Computed values

Hole carriers in HfCaGe2O7 [C2] was studied in r2SCAN with spin–orbit coupling, where its Seebeck coefficient at 600 K (doping 1e+18 per cm³) equals 775 μV/K, its Seebeck coefficient at 600 K (doping 1e+19 per cm³) equals 577 μV/K, its Seebeck coefficient at 600 K (doping 1e+20 per cm³) equals 379 μV/K and its Seebeck coefficient at 600 K (doping 1e+21 per cm³) equals 189 μV/K.
Ce3CoAlS7 [P63] was studied in PBEsol+U, where its static dielectric constant equals 18.
Within r2SCAN with spin–orbit coupling, AlB2-type ZrB2 [P6/mmm] (remark: The undoped crystal's own electrons and holes change the coefficient by 10 μV/K or more up to 10²¹ per cm³ at 300 K, up to 10²¹ at 600 K and up to 10²¹ at 900 K, and the second set's often at heavier doping and lower temperature too. Those values, of which some even have their sign reversed, hang on the overlap, and on giving electrons and holes the same relaxation time. r2SCAN can close a real gap. HSE06 gives these bands no gap) is found to have a undoped Seebeck coefficient with scattering by density of states (300 K) of -1 μV/K, a undoped Seebeck coefficient with scattering by density of states (600 K) of -2 μV/K and a undoped Seebeck coefficient with scattering by density of states (900 K) of -5 μV/K.
Mobile electrons in ZrPdSr2O6 [P21/c] was studied in r2SCAN with spin–orbit coupling, where its Seebeck coefficient at 300 K (doping 1e+18 per cm³) equals -631 μV/K, its Seebeck coefficient at 300 K (doping 1e+19 per cm³) equals -432 μV/K, its Seebeck coefficient at 300 K (doping 1e+20 per cm³) equals -237 μV/K and its Seebeck coefficient at 300 K (doping 1e+21 per cm³) equals -61 μV/K.
ZnNa2Ge [Cmcm] was studied in HSE06 with spin–orbit coupling, where its undoped conductivity over relaxation time (a, 300 K) equals 4.2 ×10¹⁸ per Ω m s, its undoped conductivity over relaxation time (a, 600 K) equals 6.4 ×10¹⁸ per Ω m s, its undoped conductivity over relaxation time (a, 900 K) equals 9.0 ×10¹⁸ per Ω m s, its undoped conductivity over relaxation time (b, 300 K) equals 1.3 ×10¹⁸ per Ω m s, its undoped conductivity over relaxation time (b, 600 K) equals 2.0 ×10¹⁸ per Ω m s and its undoped conductivity over relaxation time (b, 900 K) equals 3.0 ×10¹⁸ per Ω m s.
Within DFT (r2SCAN), PbAg2O2 [C2/c] (evaluated at temperature T = 300 K) is found to have a frequency below which heat is carried (50%) of 36 cm-1 and a frequency below which heat is carried (90%) of 271 cm-1.
FeNi2GeO6 [P1] was studied in r2SCAN+U and HSE06, where its electronic permittivity equals 5.88, its ionic permittivity equals 8.19, its refractive index equals 2.42, its birefringence equals 0.314, its reflectance below the gap equals 0.173 and its electronic polarisability equals 14.2 Å³ per formula unit.
Within DFT (r2SCAN), BeZn3O4 [Pmn21] is found to have a rms displacement at 298 K (O, a) of 0.075 Å, a rms displacement at 298 K (O, b) of 0.075 Å and a rms displacement at 298 K (O, c) of 0.076 Å.
Within DFT (r2SCAN), LiBC [P63/mmc] (evaluated at temperature T = 600 K) is found to have a cubic forces at classical thermal displacements percent of harmonic of 14, a four phonon percent of heat carrying phonons scattering of 17 and a tunnelling percent of conductivity of 1.
Within PBEsol with spin–orbit coupling, PbAgLi2 [F-43m] is found to have a phonon energy below which half of the resistivity at 77 K lies of 5.0 meV.
Within r2SCAN with spin–orbit coupling, mobile electrons in Ag2YSbS4 [P2/m] (remark: The undoped crystal's own electrons and holes change the coefficient by 10 μV/K or more up to 10¹⁸ per cm³ at 600 K and up to 10¹⁹ at 900 K, and the second set's often at heavier doping and lower temperature too. Those values hang on the gap, and on giving electrons and holes the same relaxation time. r2SCAN usually makes a gap too narrow. HSE06 gives these bands a gap of 0.79 eV) is found to have a Seebeck coefficient at 900 K (doping 1e+18 per cm³) of -64 μV/K, a Seebeck coefficient at 900 K (doping 1e+19 per cm³) of -334 μV/K, a Seebeck coefficient at 900 K (doping 1e+20 per cm³) of -235 μV/K and a Seebeck coefficient at 900 K (doping 1e+21 per cm³) of -98 μV/K.
Within DFT (r2SCAN), Cu2Sr3O5 [Immm] (remark: without LO-TO splitting) is found to have a highest zone-center phonon of 524 cm⁻¹.
MoZnMgO4 [Imma] was studied in r2SCAN+U, where its formation energy equals -2.2 eV per atom.
Within DFT (r2SCAN), Mg2SrP2 [P-3m1] is found to have a rms displacement along one axis at 298 K (Sr) of 0.090 Å, a rms displacement along one axis at 298 K (Mg) of 0.091 Å and a rms displacement along one axis at 298 K (P) of 0.082 Å.
Within r2SCAN+U and HSE06, Y2MnO8As [I-4m2] (remark: signs depend on the cell's orientation) is found to have a piezoelectric stress coefficient (e15) of -0.08 C/m² and a piezoelectric stress coefficient (e31) of 0.50 C/m².
SrGeO3 [P212121] was studied in DFT (r2SCAN), where its strongest Raman line equals 493 cm-1, its strongest Raman line percent of area equals 30, its strongest Raman line efficiency equals 99 ×10⁻⁹ per cm per sr, its total Raman efficiency equals 330 ×10⁻⁹ per cm per sr and its mean electronic permittivity equals 3.04.
AlCdLa3S7 [P63] was studied in DFT (r2SCAN), where its rms displacement at 298 K (S, c) equals 0.100 Å and its rms displacement at 298 K (S, perpendicular to c) equals 0.095 Å.
wurtzite BeS (evaluated at temperature T = 600 K) was studied in DFT (r2SCAN), where its lattice thermal conductivity equals 48 W/(m K), its isotopically pure lattice thermal conductivity equals 50 W/(m K), its lattice thermal conductivity in 100 nm grains equals 28 W/(m K), its lattice thermal diffusivity equals 19 mm²/s, its isochoric heat capacity equals 2.62 MJ/(m³ K) and its heat capacity weighted anharmonic linewidth percent of frequency equals 0.94.
Bi2Ni4ZrHf2Sb2 [I-42m] was studied in DFT (r2SCAN) (remark: without LO-TO splitting), where its highest zone-center phonon equals 232 cm⁻¹.
NbIr3Ba4O12 [R-3m] was studied in hybrid DFT (HSE06), where its electronic permittivity equals 6.42, its refractive index equals 2.53, its birefringence equals 0.831, its reflectance below the gap equals 0.188 and its electronic polarisability equals 42.4 Å³ per formula unit.
Within DFT (r2SCAN), o-RuZrP is found to have a percent change of axes for 1 percent of volume (a) of 0.36, a percent change of axes for 1 percent of volume (b) of 0.33 and a percent change of axes for 1 percent of volume (c) of 0.31.
Within HSE06 with spin–orbit coupling, hole carriers in Mg4BaGe3 [P4/mmm] is found to have a Seebeck coefficient at 900 K (doping 1e+18 per cm³) of 31 μV/K, a Seebeck coefficient at 900 K (doping 1e+19 per cm³) of 35 μV/K, a Seebeck coefficient at 900 K (doping 1e+20 per cm³) of 63 μV/K and a Seebeck coefficient at 900 K (doping 1e+21 per cm³) of 105 μV/K.
Experiment gives Ru2Zr (P63/mmc) a superconducting temperature of 1.8 K (Laves). Within DFT (r2SCAN), MgZn2-type Ru2Zr is found to have an electron phonon coupling lambda of 0.86, a three lowest branches share of lambda of 12 %, a superconducting temperature of 7.6 K, a superconducting temperature anisotropic of 8.3 K, a superconducting temperature by McMillan's formula of 7.9 K and a superconducting temperature by Allen and Dynes formula of 8.3 K.
Within DFT (r2SCAN), CdZn4Se5 [R3m] is found to have a mean longitudinal polar phonon of 29 meV.
Within r2SCAN+rVV10, In2Te5(I) (evaluated at temperature T = 300 K) is found to have a cubic forces at classical thermal displacements percent of harmonic of 20, a four phonon percent of heat carrying phonons scattering of 11 and a tunnelling percent of conductivity of 5.
Ti4TaN4 [I4/m] was studied in DFT (r2SCAN), where its mean phonon frequency (Ti) equals 268 cm-1, its mean phonon frequency (Ta) equals 146 cm-1 and its mean phonon frequency (N) equals 547 cm-1.
Within DFT (r2SCAN), MgCuYSe3 [P21/m] (evaluated at temperature T = 300 K) is found to have a frequency below which heat is carried (50%) of 36 cm-1 and a frequency below which heat is carried (90%) of 143 cm-1.
Mn2K2RbF7 [I4/mmm] was studied in r2SCAN+U, where its mean phonon frequency (Rb) equals 89 cm-1, its mean phonon frequency (K) equals 116 cm-1, its mean phonon frequency (Mn) equals 215 cm-1 and its mean phonon frequency (F) equals 220 cm-1.
Within DFT (r2SCAN), AlGaZnTi [Pmmm] is found to have a resistivity rise at 300 K of 0.40 % per K, a resistivity at 77 K of 0.68 μΩ cm, a resistivity of 8nm wire along best of three axes at 300 K of 25 μΩ cm, a current weighted mean free path at 300 K of 21 nm, a Drude lifetime at 300 K of 25 fs and an electronic thermal conductivity by Wiedemann Franz at 300 K of 100 W/(m K).
Ruddlesden-Popper Al2La2SrO7 [I4/mmm] was studied in DFT (r2SCAN), where its electronic permittivity equals 4.06, its ionic permittivity equals 18.0, its refractive index equals 2.01, its birefringence equals 0.000, its reflectance below the gap equals 0.113 and its electronic polarisability equals 17.5 Å³ per formula unit.
VBiCa2O6 [Cmc21] (evaluated at temperature T = 300 K) was studied in DFT (r2SCAN), where its lattice thermal conductivity (a) equals 1.7 W/(m K), its lattice thermal conductivity (b) equals 0.98 W/(m K) and its lattice thermal conductivity (c) equals 2.5 W/(m K).
Ca2NbMoO6 [C2/m] was studied in r2SCAN+U and HSE06, where its highest polar longitudinal frequency equals 756 cm-1.